Computed values

a Ti(10-11) contact on MgSiAs2(100) was studied in r²SCAN+rVV10 with HSE06 band edges (remark: this method failed a lab check: a barrier's change between two metals on one substrate), where its barrier height Φ_Bn equals 0.360 eV and its barrier height Φ_Bp equals 1.40 eV.

the NbS2/ML SnS junction was studied in r²SCAN+rVV10 with HSE06 band edges (remark: this method failed a lab check: a barrier's change between two contacts, against spectra), where its barrier height Φ_Bn equals 1.89 eV and its barrier height Φ_Bp equals 0.244 eV.

Within r²SCAN with HSE06 band edges, Mo5Si3/Si(111) is found to have a barrier height Φ_Bn of 0.533 eV and a barrier height Φ_Bp of 0.586 eV.

a WN(10-10) contact on BaSe(100) was studied in r²SCAN+rVV10 with HSE06 band edges (remark: this method failed a lab check: a barrier's change between two metals on one substrate), where its barrier height Φ_Bn equals 1.66 eV and its barrier height Φ_Bp equals 1.01 eV.

Dy on Ga2AsP(001) was studied in r²SCAN with HSE06 band edges (remark: this method failed a lab check: a barrier's change between two contacts on one III–V crystal; this method failed a lab check: a barrier's change between two nitrides or other such compounds on Si or Ge; 4f levels left out), where its barrier height Φ_Bn equals 0.811 eV and its barrier height Φ_Bp equals 0.996 eV.

Within r²SCAN+rVV10 with HSE06 band edges, an Ag(111) contact on Rb2Te(111) (remark: this method failed a lab check: a barrier's change between two metals on one substrate) is found to have a barrier height Φ_Bn of 0.498 eV and a barrier height Φ_Bp of 2.02 eV.

Within r²SCAN+rVV10 with HSE06 band edges, I4/m Ta4N5(001) on Fm-3m NaF(100), fit 2 (remark: this method failed a lab check: a barrier's change between two metals on one substrate) is found to have a barrier height Φ_Bn of 0.942 eV and a barrier height Φ_Bp of 7.89 eV.

Within r²SCAN with HSE06 band edges, Co2Si on ZnS(110) (remark: this method failed a lab check: a barrier's change between two contacts on one III–V crystal; this method failed a lab check: a barrier's change between two nitrides or other such compounds on Si or Ge) is found to have a barrier height Φ_Bn of 1.74 eV and a barrier height Φ_Bp of 1.61 eV.

a Bi4Se3(0001) contact on TiO2(101) (I4_1/amd) was studied in r²SCAN+rVV10 with HSE06 band edges (remark: this method failed a lab check: a barrier's change between two metals on one substrate), where its barrier height Φ_Bn equals 0.233 eV and its barrier height Φ_Bp equals 3.36 eV.

Rh(001) on ZnO(11−20) (wurtzite structure) was studied in r²SCAN+rVV10 with HSE06 band edges, where its barrier height Φ_Bn equals 0.431 eV.

Within r²SCAN+rVV10 with HSE06 band edges, a VH2(111) contact on AlSb(111)B (remark: this method failed a lab check: a barrier's change between two metals on one substrate) is found to have a barrier height Φ_Bn of 1.07 eV and a barrier height Φ_Bp of 0.481 eV.

an Al(111) contact on K2Te(111), lattice match 2 was studied in r²SCAN+rVV10 with HSE06 band edges (remark: this method failed a lab check: a barrier's change between two metals on one substrate), where its barrier height Φ_Bn equals 0.773 eV and its barrier height Φ_Bp equals 2.01 eV.

Within r²SCAN+rVV10 with HSE06 band edges, an IrO2(100) contact on MgTa2O6(100) (remark: this method failed a lab check: a barrier's change between two metals on one substrate) is found to have a barrier height Φ_Bn of 1.86 eV and a barrier height Φ_Bp of 2.58 eV.

P6/mmm ScB2(0001) on P63mc AlN(0001)A was studied in r²SCAN+rVV10 with HSE06 band edges (remark: this method failed a lab check: a barrier's change between two metals on one substrate), where its barrier height Φ_Bn equals 3.07 eV and its barrier height Φ_Bp equals 2.57 eV.

Within r²SCAN+rVV10 with HSE06 band edges, a Na(100) contact on KZnF3(100) (remark: this method failed a lab check: a barrier's change between two metals on one substrate) is found to have a barrier height Φ_Bn of 1.21 eV and a barrier height Φ_Bp of 5.16 eV.

Y/InGaP2(110) was studied in r²SCAN with HSE06 band edges (remark: this method failed a lab check: a barrier's change between two contacts on one III–V crystal; this method failed a lab check: a barrier's change between two nitrides or other such compounds on Si or Ge), where its barrier height Φ_Bn equals 0.741 eV and its barrier height Φ_Bp equals 0.993 eV.

a ScSb(100) contact on Ba4Sb2O(001) was studied in r²SCAN+rVV10 with HSE06 band edges (remark: this method failed a lab check: a barrier's change between two metals on one substrate), where its barrier height Φ_Bn equals 0.495 eV and its barrier height Φ_Bp equals 0.461 eV.

Within r²SCAN+rVV10 with HSE06 band edges, a MnPt(110) contact on SrV2O6(100) (remark: this method failed a lab check: a barrier's change between two metals on one substrate) is found to have a barrier height Φ_Bn of 0.580 eV and a barrier height Φ_Bp of 3.63 eV.

an Al(111) contact on hexagonal CuI(11-20) was studied in r²SCAN+rVV10 with HSE06 band edges (remark: this method failed a lab check: a barrier's change between two metals on one substrate), where its barrier height Φ_Bn equals 1.58 eV and its barrier height Φ_Bp equals 1.01 eV.

When Co on Si is measured, the Schottky barrier for electrons is 0.81 eV (single crystal, (111) face, clean cleaved surface, C-V). a hexagonal Co(0001) contact on Si(111) was studied in r²SCAN+rVV10 with HSE06 band edges (remark: this method failed a lab check: a barrier's change between two metals on one substrate), where its barrier height Φ_Bn equals 0.450 eV and its barrier height Φ_Bp equals 0.666 eV.

Within r²SCAN+rVV10 with HSE06 band edges, a W2C(101) contact on ScPdSb(110) (remark: this method failed a lab check: a barrier's change between two metals on one substrate) is found to have a barrier height Φ_Bn of 0.471 eV and a barrier height Φ_Bp of -0.0714 eV.

P63/mmc Ti2AlN(0001) on Fm-3m MgO(100) was studied in r²SCAN+rVV10 with HSE06 band edges (remark: this method failed a lab check: a barrier's change between two metals on one substrate), where its barrier height Φ_Bn equals 2.52 eV and its barrier height Φ_Bp equals 4.17 eV.

Within r²SCAN+rVV10 with HSE06 band edges, the Ca2N/ML PdSe2 junction (remark: the sheet didn't stay whole; this method failed a lab check: a barrier's change between two contacts, against spectra) is found to have a barrier height Φ_Bn of 0.993 eV and a barrier height Φ_Bp of 1.25 eV.

P-62m Pd2Si(0001) on Fd-3m C(111) was studied in r²SCAN+rVV10 with HSE06 band edges (remark: this method failed a lab check: a barrier's change between two metals on one substrate), where its barrier height Φ_Bn equals 4.18 eV and its barrier height Φ_Bp equals 1.13 eV.

Within r²SCAN with HSE06 band edges, IrGe/CdSe(10-10) (remark: this method failed a lab check: a barrier's change between two contacts on one III–V crystal; this method failed a lab check: a barrier's change between two nitrides or other such compounds on Si or Ge) is found to have a barrier height Φ_Bn of 0.157 eV and a barrier height Φ_Bp of 1.26 eV.

Within r²SCAN+rVV10 with HSE06 band edges, an Yb3Si5(10-10) contact on KBr(100) (remark: this method failed a lab check: a barrier's change between two metals on one substrate) is found to have a barrier height Φ_Bn of 1.04 eV and a barrier height Φ_Bp of 4.48 eV.

Within r²SCAN with HSE06 band edges, Pd/BeTe(110) (remark: this method failed a lab check: a barrier's change between two contacts on one III–V crystal; this method failed a lab check: a barrier's change between two nitrides or other such compounds on Si or Ge) is found to have a barrier height Φ_Bn of 1.90 eV and a barrier height Φ_Bp of 0.508 eV.

a RuAl(111) contact on cubic ZrO2(111) was studied in r²SCAN+rVV10 with HSE06 band edges (remark: this method failed a lab check: a barrier's change between two metals on one substrate), where its barrier height Φ_Bn equals 1.60 eV and its barrier height Φ_Bp equals 3.40 eV.

Within r²SCAN+rVV10 with HSE06 band edges, a CuSe2(010) contact on rhombohedral Al2O3(01-12) (remark: this method failed a lab check: a barrier's change between two metals on one substrate) is found to have a barrier height Φ_Bn of 5.43 eV and a barrier height Φ_Bp of 2.77 eV.

Within r²SCAN with HSE06 band edges, TiSi2/AlGaSb2(110) (remark: this method failed a lab check: a barrier's change between two contacts on one III–V crystal; this method failed a lab check: a barrier's change between two nitrides or other such compounds on Si or Ge) is found to have a barrier height Φ_Bn of 0.435 eV and a barrier height Φ_Bp of 0.413 eV.

Within r²SCAN+rVV10 with HSE06 band edges, P42/mnm IrO2(110) on Pnma CaSc2O4(001) (remark: this method failed a lab check: a barrier's change between two metals on one substrate) is found to have a barrier height Φ_Bn of 3.44 eV and a barrier height Φ_Bp of 1.75 eV.

a Pt3Ge(101) contact on Xe(111) was studied in r²SCAN+rVV10 with HSE06 band edges (remark: this method failed a lab check: a barrier's change between two metals on one substrate), where its barrier height Φ_Bn equals 3.54 eV and its barrier height Φ_Bp equals 3.43 eV.